tantalum nitride (TaN) in P6̄m2, Irᵢ defect / PBEsol on r2SCAN geometries (remark: not checked against measurements; it pushes an atom of N off its site) / dissolution energy of Ir, referenced to bulk Ir: 12.38 eV
one additional Ag atom in normal-density a-SiO₂ (bond-switching model), q = +1, E_F = E_g/2 above the VBM, average of the lowest-energy sites of all cells / r²SCAN (remark: not checked against measurements; the glass is a bond-switching model) / E_sol (ref. bulk Ag): 1.67 eV / solution energy relative to a free Ag atom: -1.21 eV
tungsten mononitride (WN) in Pm3̄m, Rh_W defect / PBEsol on r2SCAN geometries (remark: not checked against measurements) / defect formation energy of dissolved Rh, chemical potentials fixed by bulk Rh and bulk W: 2.16 eV
an extra Re atom in amorphous Ta40W35Si25, relaxed from the largest voids, mean over sites / PBEsol on r2SCAN geometries (remark: not checked against measurements; a learned potential made the glass; the glass settled further at some sites) / E_sol (ref. bulk Re): 0.78 eV
trimolybdenum silicide (Mo₃Si) in Pm3̄n, K_Mo defect, rich limits from the elemental reference phases or the onset of spontaneous vacancy formation, neglecting secondary compound phases / PBEsol on r2SCAN geometries (remark: not checked against measurements) / solution energy of K under Mo-rich conditions, relative to bulk K: 6.32 eV / solution energy of K under Si-rich conditions, relative to bulk K: 5.83 eV
a-InGaZnO₄, one Kr atom, lowest-energy site in one cell, centered 1.67 Å from the nearest atom of the pristine glass, shortest contact Kr–O 2.75 Å / r2SCAN on r2SCAN+rVV10 geometries (remark: not checked against measurements; a learned potential made the glass; bonds of the glass change; the energy may include a settling of the glass) / ΔE_sol (free gas → dissolved state, negative if exothermic): 2.02 eV
MoP in P-6m2, interstitial W / optB86b-vdW on r2SCAN geometries (remark: not checked against measurements; it pushes an atom of Mo off its site) / dissolution energy of W, referenced to bulk W: 7.90 eV
titanium monosilicide (TiSi) in Pnma, I bound to the Ti vacancy, nearest neighbours of I: 6 Si, 4 Ti, off-lattice Si, with vacancy formation, I from HI → H₂ release, extracted Ti to elemental Ti / RPBE on rescaled r2SCAN geometries (remark: not checked against measurements) / energy of solution ΔE_sol (ZPE not included): 6.10 eV / ZPE-corrected solution energy (ZPE from r2SCAN): 6.13 eV
ScAl in Pm-3m, W on Al's site, rich limits set by the pure elements or spontaneous vacancies, ignoring other compounds / RPBE on r2SCAN geometries (remark: not checked against measurements) / solution energy of W under Sc-rich conditions, relative to bulk W: -0.31 eV / solution energy of W under Al-rich conditions, relative to bulk W: 0.55 eV
ditungsten carbide (W₂C) in P3̄1m, Re_W defect, rich limits from the elemental reference phases or the onset of spontaneous vacancy formation, neglecting secondary compound phases / PBEsol on r2SCAN geometries (remark: not checked against measurements) / solution energy of Re under W-rich conditions, relative to bulk Re: 0.51 eV / solution energy of Re under C-rich conditions, relative to bulk Re: 0.41 eV
niobium diboride (NbB₂) in P6/mmm, Gaᵢ defect / PBEsol on r2SCAN geometries (remark: not checked against measurements; it pushes an atom of B off its site) / dissolution energy of Ga, referenced to bulk Ga: 8.35 eV
rhodium silicide (RhSi) in Pnma, Pdᵢ defect / r²SCAN (remark: not checked against measurements; it pushes an atom of Rh off its site) / dissolution energy of Pd, referenced to bulk Pd: 2.89 eV
single interstitial Y atom in a-SiOCN:H with 11% H, q = +2, E_F = E_g/2 above the VBM, average of the lowest-energy sites of all cells / PBEsol on r2SCAN geometries (remark: not checked against measurements; the glass is a bond-switching model) / E_sol (ref. bulk Y): 0.33 eV / solution energy relative to a free Y atom: -4.28 eV
extra cobalt atom in amorphous SiOₓ where x = 1.5, q = -1, E_F = E_g/2 above the VBM, average of the lowest-energy sites of all cells / HSE06 on r2SCAN geometries (remark: not checked against measurements; the glass is a bond-switching model) / solution energy relative to a free Co atom: -0.44 eV
one extra Sc atom in amorphous SiC:H containing 42% H, q = +1, E_F = E_g/2 above the VBM, average of the lowest-energy sites of all cells / r²SCAN (remark: not checked against measurements; the glass is a bond-switching model; the glass settled further in some cells) / E_sol (ref. bulk Sc): 0.42 eV / solution energy relative to a free Sc atom: -3.59 eV
rhodium aluminide (RhAl) in Pm3̄m, Ru_Rh defect, rich limits from the elemental reference phases or the onset of spontaneous vacancy formation, neglecting secondary compound phases / optB86b-vdW on r2SCAN geometries (remark: not checked against measurements) / solution energy of Ru under Rh-rich conditions, relative to bulk Ru: 0.22 eV / solution energy of Ru under Al-rich conditions, relative to bulk Ru: -1.51 eV
silicon-rich amorphous SiN:H network in which H makes up 13% of the atoms (Si₅₂N₅₆H₁₆ cell), one H2 molecule, at the minimum-energy site of one simulation cell, centre 2.48 Å from the closest atom of the guest-free glass, closest contact H···H = 2.20 Å / r2SCAN+rVV10 (remark: not checked against measurements; the glass is a bond-switching model) / ΔE_sol (free gas → dissolved state, negative if exothermic): -0.14 eV / ZPE correction to the solution energy: 0.06 eV
hafnium carbide (HfC) in Fm3̄m, F bound to the Hf vacancy, F in V_Hf (5 Hf, 1 C nearby), displaced host C, solution energy with vacancy formation, F from HF, H₂ released, μ_Hf = elemental Hf / RPBE on rescaled r2SCAN geometries (remark: not checked against measurements) / energy of solution ΔE_sol (ZPE not included): 6.37 eV / ZPE-corrected solution energy (ZPE from r2SCAN): 6.30 eV
molybdenum mononitride (MoN) in Pnma, Arᵢ defect, Ar replaces N and the displaced N goes off-lattice (lowest-energy site), 6 Mo/9 N neighbours, vs. Ar gas / PBEsol on rescaled r2SCAN geometries (remark: not checked against measurements; the defect's cell may have distorted, which slightly raises its energy; the small cell strains the interstitial, raising its energy) / energy of solution ΔE_sol (ZPE not included): 12.61 eV / ZPE-corrected solution energy (ZPE from r2SCAN): 12.66 eV
AlN₂Ti in I4₁/amd, Sᵢ defect, lowest-energy site, S referenced to H₂S with H₂ as by-product / RPBE on rescaled r2SCAN geometries (remark: not checked against measurements; the small cell strains the interstitial, raising its energy) / energy of solution ΔE_sol (ZPE not included): 6.10 eV / ZPE-corrected solution energy (ZPE from r2SCAN): 6.04 eV
dimolybdenum carbide (Mo₂C) in Pbcn, Ge_C defect, rich limits from the elemental reference phases or the onset of spontaneous vacancy formation, neglecting secondary compound phases / RPBE on r2SCAN geometries (remark: not checked against measurements) / solution energy of Ge under Mo-rich conditions, relative to bulk Ge: 3.74 eV / solution energy of Ge under C-rich conditions, relative to bulk Ge: 4.28 eV
titanium diboride (TiB₂) in P6/mmm, Crᵢ defect / r²SCAN (remark: not checked against measurements; may not be converged with the cell's size) / dissolution energy of Cr, referenced to bulk Cr: 9.66 eV
titanium disilicide (TiSi₂) in Cmcm, Sc_Ti defect, rich limits from the elemental reference phases or the onset of spontaneous vacancy formation, neglecting secondary compound phases / PBEsol on r2SCAN geometries (remark: not checked against measurements) / solution energy of Sc under Ti-rich conditions, relative to bulk Sc: 0.21 eV / solution energy of Sc under Si-rich conditions, relative to bulk Sc: -1.80 eV
hafnium nitride (HfN) in Fm3̄m, Cᵢ defect, energetically preferred site, relative to C in diamond / RPBE on rescaled r2SCAN geometries (remark: not checked against measurements) / energy of solution ΔE_sol (ZPE not included): 3.87 eV